Relaxed structures from a DFT study of interstitial Na at the C core of the Frank partial of vacancy type in SiC (P63mc)

They can include metastable forms and reference structures, such as a clean host or a free molecule. Learned potentials proposed many of the starting structures, and made any amorphous part.

The defect in the dipole's cell (C360NaSi360, charge +3), relaxed in r2SCAN:
721
Lattice="15.9459 -19.0004 0.0069 16.0182 19.0004 0.1043 0 0 12.3107" pbc="T T T"
C 14.217 -6.499 0.037
Si 16.002 -5.933 0.048
Si 10.693 -5.599 0.024
C 10.741 -3.727 0.042
Si 7.192 -2.745 0.027
C 19.492 -6.536 0.054
Si 21.248 -5.856 0.058
C 16.055 -4.064 0.065
C 21.266 -3.994 0.072
Si 12.596 -3.357 0.054
Si 17.819 -3.438 0.075
C 17.897 -1.566 0.101
C 12.768 -1.534 0.068
Si 11.092 -0.877 0.055
Si 16.164 -0.941 0.088
Si 21.369 -0.913 0.121
C 11.186 0.918 0.052
C 16.136 0.924 0.107
Si 14.408 1.545 0.079
C 14.29 3.403 0.071
C 19.486 3.418 0.115
Si 21.244 3.982 0.123
Si 16.034 4.053 0.088
C 21.27 5.843 0.098
C 16.007 5.926 0.082
Si 12.465 6.382 0.062
Si 17.77 6.567 0.092
C 17.769 8.461 0.087
Si 19.541 1.548 0.17
C 21.275 0.915 0.265
C 7.53 -0.247 0.723
C 25.26 0.46 1.347
C 8.88 -0.042 1.433
C 16.752 -16.74 1.521
C 18.595 -14.167 1.549
C 13.225 -14.04 1.522
Si 15.018 -13.483 1.537
C 9.73 -11.113 1.533
Si 13.286 -10.832 1.546
C 7.953 -8.405 1.534
Si 11.529 -8.172 1.548
C 6.187 -5.681 1.534
C 2.647 -2.887 1.516
Si 4.466 -2.277 1.534
Si 24.236 -1.104 1.528
C 4.379 -0.315 1.489
Si 0.731 0.337 1.495
Si 27.178 0.527 1.496
C 6.259 2.49 1.512
Si 2.612 2.919 1.524
Si 8.013 3.363 1.548
Si 20.365 -13.437 1.559
C 15.041 -11.568 1.553
C 20.389 -11.537 1.573
Si 18.596 -10.965 1.567
C 18.601 -9.077 1.576
C 13.276 -8.941 1.557
C 23.931 -8.736 1.585
Si 16.835 -8.449 1.572
Si 22.125 -8.289 1.586
C 16.859 -6.565 1.585
C 22.128 -6.427 1.595
C 11.544 -6.288 1.558
Si 13.367 -5.852 1.574
Si 18.625 -5.931 1.594
Si 23.876 -5.704 1.588
Si 7.998 -5.273 1.568
C 18.664 -4.061 1.611
C 13.428 -4.001 1.591
C 23.855 -3.886 1.586
Si 15.216 -3.428 1.604
Si 20.413 -3.401 1.618
C 8.029 -3.309 1.618
Si 9.873 -3.03 1.572
Si 25.507 -2.974 1.586
C 29.115 -2.936 1.58
C 15.315 -1.564 1.626
C 10.026 -1.184 1.559
Si 13.602 -0.93 1.614
Si 18.75 -0.938 1.647
C 30.866 -0.305 1.583
C 13.601 0.913 1.633
Si 11.884 1.509 1.611
C 27.357 2.515 1.58
Si 29.172 3.026 1.604
C 11.68 3.316 1.597
C 16.891 3.434 1.633
Si 23.871 3.79 1.574
Si 13.42 3.992 1.61
Si 18.639 4.051 1.649
C 8.014 5.245 1.567
C 23.928 5.636 1.595
C 13.37 5.838 1.605
C 18.636 5.927 1.634
Si 25.749 5.989 1.615
Si 9.776 6.113 1.583
Si 15.128 6.536 1.618
Si 20.412 6.498 1.635
C 9.798 7.987 1.587
Si 7.983 8.394 1.577
C 15.125 8.421 1.614
C 20.416 8.383 1.629
Si 23.995 8.698 1.627
Si 13.333 8.943 1.603
Si 18.656 9.07 1.626
C 13.325 10.841 1.596
C 18.649 10.976 1.622
Si 11.517 11.301 1.587
Si 22.213 11.39 1.634
Si 16.863 11.632 1.61
C 11.505 13.214 1.583
C 16.855 13.56 1.604
Si 13.223 14.087 1.585
Si 18.648 14.177 1.62
Si 14.966 16.755 1.588
C 20.506 -1.542 1.652
Si 6.059 0.567 1.654
C 18.699 0.925 1.697
Si 16.966 1.559 1.655
C 22.086 3.355 1.667
Si 22.167 1.511 1.845
Si 24.475 1.27 2.831
C 14.026 -16.692 3.039
C 1.661 -0.314 3.039
Si 3.448 0.334 3.037
Si 9.231 1.034 2.993
Si 15.846 -16.086 3.059
C 15.901 -14.165 3.076
Si 17.691 -13.531 3.09
Si 12.374 -13.306 3.063
C 17.714 -11.62 3.102
C 12.384 -11.394 3.082
Si 15.939 -10.964 3.096
Si 21.259 -10.855 3.117
Si 10.64 -10.593 3.074
C 15.944 -9.072 3.106
C 21.259 -8.978 3.122
C 10.613 -8.701 3.083
Si 14.19 -8.377 3.1
Si 19.479 -8.419 3.119
Si 24.806 -8.032 3.126
Si 8.865 -7.899 3.075
C 14.216 -6.5 3.111
C 19.493 -6.537 3.132
C 24.81 -6.165 3.127
C 8.864 -5.996 3.088
Si 16.002 -5.934 3.124
Si 21.248 -5.857 3.136
Si 10.697 -5.616 3.094
Si 26.53 -5.266 3.128
Si 5.335 -4.967 3.072
C 16.054 -4.065 3.141
C 10.744 -3.744 3.105
Si 12.591 -3.364 3.127
Si 23.003 -3.312 3.123
C 26.503 -3.338 3.124
C 5.392 -2.978 3.086
Si 28.16 -2.335 3.112
C 12.725 -1.533 3.14
C 23.166 -1.417 3.097
Si 11.03 -0.905 3.122
C 28.054 -0.274 3.062
Si 29.938 0.357 3.114
C 11.025 0.887 3.128
C 3.548 2.276 3.062
C 8.953 2.855 3.09
Si 5.324 3.071 3.065
C 24.69 3.087 3.094
Si 26.535 3.316 3.125
Si 10.737 3.753 3.126
C 5.344 4.964 3.092
C 10.678 5.601 3.125
Si 7.105 5.783 3.108
Si 23.07 6.313 3.144
Si 12.459 6.376 3.14
C 7.125 7.674 3.114
C 12.469 8.251 3.14
Si 10.663 8.687 3.129
C 10.669 10.564 3.125
C 15.98 10.981 3.147
Si 14.179 11.551 3.136
C 14.156 13.493 3.127
Si 15.933 14.186 3.138
C 15.907 16.118 3.133
Si 17.716 16.756 3.149
C 21.266 -3.994 3.151
Si 17.818 -3.438 3.153
C 17.895 -1.566 3.18
Si 16.163 -0.94 3.169
Si 21.37 -0.913 3.199
C 16.135 0.925 3.192
Si 14.407 1.545 3.172
Si 19.542 1.548 3.249
C 14.29 3.402 3.154
C 19.487 3.418 3.193
Si 21.244 3.982 3.201
Si 16.034 4.054 3.169
C 26.596 5.237 3.151
C 21.271 5.843 3.175
C 16.006 5.926 3.161
Si 17.769 6.566 3.17
C 23.075 8.188 3.161
C 17.768 8.46 3.163
Si 21.321 8.936 3.167
Si 15.993 9.075 3.154
C 21.31 10.833 3.167
Si 19.546 11.577 3.162
C 19.549 13.513 3.16
Si 7.245 -2.589 3.279
C 21.276 0.915 3.343
Si 6.128 0.549 3.964
C 7.539 -0.736 4.127
C 25.261 0.459 4.424
C 4.445 -0.317 4.543
C 16.762 -16.743 4.6
C 18.601 -14.176 4.628
C 13.225 -14.042 4.599
Si 15.019 -13.484 4.614
Si 20.379 -13.466 4.65
C 15.041 -11.57 4.63
C 9.732 -11.116 4.61
Si 18.6 -10.974 4.645
Si 13.287 -10.834 4.624
C 13.279 -8.944 4.634
Si 16.837 -8.452 4.649
C 7.952 -8.422 4.609
Si 11.533 -8.18 4.625
C 11.549 -6.298 4.633
Si 13.368 -5.855 4.65
C 6.186 -5.708 4.61
Si 8.015 -5.355 4.648
C 2.638 -2.896 4.592
Si 4.451 -2.317 4.586
Si 24.236 -1.104 4.606
C 8.803 -0.326 4.632
Si 0.75 0.336 4.58
Si 27.179 0.527 4.573
C 6.295 2.39 4.579
Si 2.626 2.911 4.608
Si 8.018 3.325 4.633
C 8.02 5.219 4.644
C 20.394 -11.556 4.655
C 18.603 -9.083 4.654
C 23.931 -8.74 4.664
Si 22.126 -8.291 4.663
C 16.858 -6.566 4.662
C 22.129 -6.428 4.673
Si 18.625 -5.932 4.672
Si 23.877 -5.704 4.666
C 18.663 -4.062 4.689
C 13.429 -4.004 4.665
C 23.855 -3.886 4.663
C 8.076 -3.477 4.708
Si 15.214 -3.428 4.679
Si 20.413 -3.401 4.695
Si 9.895 -3.117 4.665
Si 25.508 -2.974 4.664
C 29.116 -2.935 4.658
C 15.3 -1.562 4.697
C 20.505 -1.543 4.73
C 10.016 -1.27 4.666
Si 13.581 -0.932 4.686
Si 18.75 -0.938 4.725
C 30.878 -0.304 4.664
C 13.55 0.912 4.694
Si 11.809 1.488 4.68
Si 16.968 1.559 4.734
C 27.357 2.515 4.658
Si 29.173 3.025 4.681
C 11.659 3.301 4.67
C 16.892 3.434 4.711
C 22.086 3.356 4.745
Si 23.871 3.791 4.651
Si 13.405 3.983 4.686
Si 18.64 4.051 4.727
C 23.928 5.637 4.672
C 13.363 5.831 4.683
C 18.636 5.927 4.712
Si 25.749 5.987 4.692
Si 9.772 6.104 4.663
Si 15.123 6.532 4.695
Si 20.412 6.497 4.712
C 9.798 7.981 4.665
Si 7.984 8.388 4.657
C 15.123 8.418 4.692
C 20.417 8.381 4.706
Si 23.994 8.689 4.703
Si 13.331 8.94 4.681
Si 18.656 9.068 4.702
C 13.325 10.839 4.674
C 18.648 10.972 4.697
Si 11.517 11.3 4.665
Si 22.207 11.373 4.71
Si 16.862 11.629 4.688
C 11.505 13.214 4.66
C 16.853 13.556 4.681
Si 13.223 14.087 4.663
Si 18.645 14.166 4.695
Si 14.968 16.756 4.667
C 18.7 0.926 4.775
Si 22.169 1.511 4.922
Si 24.476 1.27 5.907
C 14.027 -16.692 6.115
Si 15.849 -16.087 6.136
Si 12.375 -13.308 6.14
Si 5.321 -5.006 6.148
Na 6.148 -0.604 6.096
C 1.706 -0.315 6.119
C 28.055 -0.273 6.138
Si 3.517 0.355 6.14
C 3.562 2.266 6.147
C 15.901 -14.166 6.152
Si 17.692 -13.535 6.166
C 17.713 -11.623 6.179
C 12.387 -11.398 6.16
Si 15.939 -10.965 6.173
Si 21.264 -10.859 6.192
Si 10.644 -10.601 6.153
C 15.944 -9.074 6.184
C 21.261 -8.981 6.198
C 10.622 -8.714 6.163
Si 14.19 -8.378 6.178
Si 19.48 -8.422 6.196
Si 24.806 -8.033 6.203
Si 8.874 -7.931 6.154
C 14.215 -6.501 6.191
C 19.493 -6.539 6.209
C 24.811 -6.166 6.204
C 8.883 -6.056 6.167
Si 16.001 -5.934 6.202
Si 21.248 -5.857 6.213
Si 10.704 -5.643 6.18
Si 26.53 -5.266 6.205
C 16.051 -4.064 6.218
C 21.266 -3.995 6.227
C 10.768 -3.778 6.198
Si 12.601 -3.374 6.209
Si 17.815 -3.438 6.23
Si 23.003 -3.313 6.2
C 26.503 -3.338 6.202
C 5.377 -3.017 6.163
Si 28.16 -2.334 6.19
C 12.732 -1.543 6.22
C 23.167 -1.417 6.174
Si 11.037 -0.923 6.217
Si 16.154 -0.94 6.242
Si 29.94 0.357 6.189
C 10.998 0.868 6.208
Si 9.187 0.961 6.197
Si 14.386 1.541 6.235
C 8.939 2.822 6.18
Si 5.365 2.949 6.165
C 24.69 3.087 6.172
Si 26.535 3.316 6.203
C 14.284 3.399 6.226
Si 10.718 3.737 6.203
Si 16.029 4.052 6.243
C 5.365 4.897 6.172
C 26.596 5.237 6.229
C 10.674 5.591 6.204
Si 7.108 5.759 6.186
C 16.004 5.924 6.237
Si 23.07 6.312 6.223
Si 12.454 6.371 6.219
Si 17.768 6.565 6.247
C 7.126 7.66 6.191
C 12.468 8.247 6.217
C 23.076 8.186 6.242
C 17.769 8.459 6.241
Si 10.663 8.684 6.206
Si 21.321 8.931 6.246
Si 15.993 9.073 6.232
C 10.669 10.563 6.202
C 21.307 10.824 6.247
C 15.98 10.979 6.225
Si 14.18 11.55 6.213
Si 19.541 11.567 6.24
C 14.157 13.493 6.205
C 19.536 13.497 6.238
Si 15.934 14.186 6.216
C 15.91 16.12 6.211
Si 17.723 16.756 6.23
Si 7.282 -2.857 6.305
C 17.889 -1.566 6.255
Si 21.371 -0.913 6.276
C 16.121 0.925 6.26
Si 19.546 1.549 6.325
C 19.489 3.418 6.27
Si 21.245 3.983 6.278
C 21.271 5.843 6.253
C 21.279 0.915 6.421
C 25.261 0.46 7.502
Si 27.179 0.528 7.65
C 16.762 -16.743 7.674
C 18.601 -14.177 7.702
C 13.225 -14.042 7.677
Si 15.019 -13.484 7.691
Si 20.38 -13.468 7.707
C 15.042 -11.57 7.708
C 20.394 -11.557 7.721
C 9.732 -11.118 7.69
Si 18.6 -10.974 7.719
Si 13.288 -10.835 7.702
C 18.604 -9.083 7.731
C 13.279 -8.945 7.714
C 23.932 -8.741 7.739
Si 16.837 -8.452 7.727
C 7.955 -8.423 7.697
Si 22.127 -8.291 7.74
Si 11.533 -8.183 7.709
C 16.858 -6.566 7.74
C 22.129 -6.428 7.75
C 11.55 -6.301 7.725
Si 13.369 -5.856 7.733
Si 18.624 -5.932 7.749
C 6.186 -5.72 7.689
Si 23.877 -5.704 7.743
Si 8.031 -5.416 7.718
C 23.855 -3.886 7.74
Si 9.904 -3.12 7.742
Si 25.507 -2.974 7.741
C 2.632 -2.899 7.669
C 29.116 -2.935 7.735
Si 4.443 -2.314 7.711
Si 24.236 -1.104 7.683
C 4.437 -0.323 7.725
C 30.878 -0.305 7.735
Si 0.751 0.336 7.652
Si 11.81 1.483 7.748
C 6.3 2.364 7.736
C 27.357 2.515 7.735
Si 2.627 2.91 7.686
Si 8.017 3.314 7.733
C 11.659 3.298 7.74
Si 23.871 3.791 7.73
C 8.02 5.214 7.728
Si 9.772 6.1 7.741
C 9.798 7.979 7.742
Si 7.985 8.387 7.73
Si 11.517 11.3 7.742
C 11.505 13.213 7.738
Si 13.223 14.087 7.74
Si 14.968 16.755 7.743
C 18.663 -4.062 7.765
C 13.43 -4.005 7.751
C 8.115 -3.589 7.753
Si 15.214 -3.428 7.76
Si 20.412 -3.401 7.772
C 15.302 -1.563 7.777
C 20.505 -1.543 7.806
C 10.034 -1.272 7.757
Si 13.582 -0.934 7.765
Si 18.75 -0.938 7.799
C 8.814 -0.271 7.77
C 13.553 0.91 7.765
C 18.701 0.926 7.847
Si 16.968 1.559 7.801
Si 29.173 3.025 7.758
C 16.892 3.434 7.784
C 22.086 3.356 7.823
Si 13.403 3.981 7.76
Si 18.64 4.051 7.802
C 23.928 5.636 7.751
C 13.362 5.83 7.76
C 18.636 5.927 7.789
Si 25.749 5.986 7.771
Si 15.123 6.531 7.773
Si 20.412 6.497 7.791
C 15.123 8.418 7.77
C 20.417 8.38 7.787
Si 23.994 8.688 7.788
Si 13.331 8.939 7.757
Si 18.656 9.067 7.782
C 13.325 10.838 7.751
C 18.647 10.971 7.779
Si 22.203 11.367 7.79
Si 16.862 11.628 7.766
C 16.851 13.555 7.76
Si 18.643 14.165 7.774
C 7.477 -0.912 7.954
Si 22.168 1.511 8.001
Si 6.156 0.461 8.296
Si 24.476 1.27 8.985
Si 7.251 -2.598 9.075
C 14.026 -16.692 9.191
Si 15.846 -16.086 9.211
C 15.901 -14.165 9.228
Si 17.691 -13.531 9.24
Si 12.375 -13.307 9.218
C 12.386 -11.396 9.238
Si 15.939 -10.964 9.25
Si 10.642 -10.598 9.232
C 10.618 -8.71 9.245
Si 8.872 -7.918 9.247
Si 5.334 -4.971 9.22
C 5.388 -2.991 9.219
C 1.661 -0.316 9.203
C 28.054 -0.273 9.214
Si 3.452 0.331 9.23
C 3.548 2.273 9.23
Si 5.332 3.049 9.247
C 24.69 3.087 9.249
C 5.346 4.953 9.248
C 17.713 -11.62 9.255
Si 21.26 -10.856 9.264
C 15.944 -9.072 9.262
C 21.259 -8.978 9.274
Si 14.191 -8.378 9.257
Si 19.479 -8.42 9.273
Si 24.806 -8.033 9.28
C 14.217 -6.501 9.271
C 19.493 -6.537 9.286
C 24.81 -6.165 9.282
C 8.878 -6.033 9.268
Si 16.002 -5.934 9.28
Si 21.248 -5.857 9.29
Si 10.701 -5.624 9.269
Si 26.53 -5.266 9.283
C 16.054 -4.065 9.296
C 21.266 -3.994 9.305
C 10.756 -3.753 9.293
Si 12.597 -3.366 9.293
Si 17.818 -3.438 9.307
Si 23.003 -3.312 9.277
C 26.503 -3.339 9.279
Si 28.16 -2.335 9.267
C 17.896 -1.567 9.331
C 12.738 -1.537 9.308
C 23.166 -1.417 9.251
Si 11.044 -0.905 9.298
Si 16.163 -0.941 9.316
Si 29.939 0.357 9.265
C 11.035 0.887 9.294
C 16.137 0.924 9.329
Si 9.217 0.979 9.305
Si 14.409 1.543 9.298
C 8.959 2.837 9.271
Si 26.535 3.316 9.281
C 14.29 3.401 9.298
C 19.487 3.418 9.347
Si 10.728 3.741 9.28
Si 16.033 4.053 9.318
C 26.596 5.237 9.307
C 10.679 5.595 9.282
Si 7.106 5.778 9.259
C 21.27 5.843 9.332
C 16.006 5.925 9.314
Si 23.07 6.312 9.303
Si 12.457 6.373 9.296
Si 17.769 6.566 9.324
C 7.124 7.671 9.266
C 12.469 8.249 9.295
C 23.075 8.186 9.324
C 17.769 8.46 9.32
Si 10.663 8.686 9.282
Si 21.321 8.934 9.327
Si 15.993 9.075 9.309
C 10.669 10.564 9.279
C 21.308 10.829 9.331
C 15.98 10.98 9.303
Si 14.179 11.55 9.291
Si 19.545 11.575 9.318
C 14.156 13.492 9.283
C 19.547 13.509 9.314
Si 15.932 14.185 9.294
C 15.905 16.117 9.29
Si 17.714 16.755 9.309
Si 21.369 -0.913 9.353
Si 19.542 1.548 9.402
Si 21.244 3.982 9.356
C 21.276 0.915 9.498
C 25.26 0.46 10.579
Si 6.08 0.555 10.619
C 2.647 -2.888 10.743
Si 0.731 0.337 10.735
Si 27.178 0.527 10.727
C 16.752 -16.74 10.752
C 18.595 -14.168 10.78
C 13.225 -14.041 10.755
Si 15.018 -13.483 10.768
Si 20.367 -13.441 10.791
C 15.041 -11.568 10.786
C 20.389 -11.539 10.8
C 9.73 -11.115 10.768
Si 18.596 -10.966 10.797
Si 13.286 -10.833 10.78
C 18.601 -9.078 10.809
C 13.277 -8.942 10.792
C 23.931 -8.737 10.817
C 7.951 -8.415 10.777
Si 16.835 -8.45 10.805
Si 22.125 -8.289 10.817
Si 11.532 -8.175 10.787
C 16.858 -6.565 10.818
C 22.129 -6.427 10.827
C 11.549 -6.292 10.804
Si 13.369 -5.853 10.811
Si 18.624 -5.931 10.826
C 6.189 -5.684 10.763
Si 23.876 -5.704 10.821
Si 8.001 -5.276 10.768
C 18.663 -4.061 10.843
C 13.432 -4.002 10.829
C 23.855 -3.886 10.818
Si 15.218 -3.428 10.838
Si 20.413 -3.401 10.85
C 8.031 -3.311 10.76
Si 9.874 -3.032 10.819
Si 25.507 -2.974 10.819
C 29.114 -2.936 10.814
Si 4.469 -2.281 10.753
Si 24.236 -1.104 10.761
Si 13.607 -0.929 10.838
C 4.387 -0.317 10.783
C 30.866 -0.305 10.816
C 13.606 0.913 10.831
Si 11.888 1.506 10.804
C 6.261 2.475 10.807
C 27.357 2.515 10.813
Si 2.613 2.918 10.764
Si 29.172 3.025 10.836
C 11.681 3.314 10.815
Si 8.02 3.352 10.797
Si 23.871 3.791 10.807
Si 13.419 3.99 10.835
C 8.015 5.239 10.803
C 23.928 5.636 10.83
C 13.371 5.838 10.837
Si 25.749 5.988 10.849
Si 9.775 6.11 10.817
Si 15.128 6.535 10.85
C 9.798 7.985 10.82
Si 7.984 8.393 10.808
C 15.125 8.421 10.847
Si 13.333 8.942 10.835
C 13.325 10.84 10.829
Si 11.517 11.301 10.82
Si 16.863 11.631 10.843
C 11.505 13.214 10.816
C 16.855 13.559 10.836
Si 13.223 14.087 10.818
Si 18.647 14.176 10.847
Si 14.965 16.755 10.822
C 15.319 -1.564 10.852
C 20.505 -1.542 10.884
C 10.037 -1.189 10.86
Si 18.75 -0.938 10.878
C 8.882 -0.054 10.912
C 18.699 0.925 10.927
Si 16.966 1.558 10.881
C 16.89 3.434 10.863
C 22.086 3.355 10.9
Si 18.639 4.05 10.881
C 18.636 5.927 10.867
Si 20.411 6.497 10.869
C 20.416 8.382 10.866
Si 23.993 8.693 10.868
Si 18.656 9.07 10.859
C 18.648 10.975 10.855
Si 22.214 11.387 10.866
Si 22.166 1.511 11.078
C 7.538 -0.234 11.612
Si 24.476 1.269 12.063
C 14.023 -16.692 12.27
Si 15.843 -16.084 12.29
C 15.899 -14.163 12.307
Si 17.689 -13.528 12.32
Si 12.374 -13.305 12.296
C 17.713 -11.617 12.334
C 12.383 -11.392 12.315
Si 15.938 -10.962 12.328
Si 21.258 -10.848 12.345
Si 10.638 -10.589 12.308
C 15.943 -9.071 12.34
C 10.608 -8.694 12.319
Si 14.19 -8.376 12.334
Si 8.861 -7.878 12.312
C 8.853 -5.957 12.324
Si 5.322 -4.987 12.3
C 5.362 -2.982 12.308
Si 28.159 -2.335 12.345
C 23.166 -1.417 12.329
C 1.66 -0.308 12.275
C 28.051 -0.274 12.293
Si 3.46 0.345 12.286
Si 29.932 0.356 12.345
Si 9.435 1.133 12.325
C 3.538 2.284 12.301
C 8.994 2.9 12.336
Si 5.314 3.068 12.309
C 24.69 3.087 12.327
C 5.335 4.974 12.325
Si 7.097 5.79 12.336
C 7.122 7.68 12.345
C 21.258 -8.973 12.353
Si 19.478 -8.417 12.351
Si 24.805 -8.031 12.358
C 24.809 -6.164 12.36
Si 26.529 -5.266 12.36
Si 23.003 -3.312 12.355
C 26.502 -3.339 12.357
Si 26.535 3.316 12.359
Si 10.758 3.771 12.356
C 26.596 5.237 12.385
C 10.69 5.613 12.359
Si 23.069 6.313 12.38
C 23.073 8.188 12.4
C 12.471 8.254 12.373
Si 10.664 8.689 12.36
Si 21.322 8.94 12.403
Si 15.994 9.077 12.387
C 10.669 10.565 12.358
C 21.311 10.84 12.404
C 15.981 10.982 12.381
Si 14.18 11.552 12.369
Si 19.543 11.575 12.395
C 14.157 13.494 12.36
C 19.541 13.511 12.392
Si 15.935 14.188 12.371
C 15.91 16.119 12.366
Si 17.723 16.763 12.382
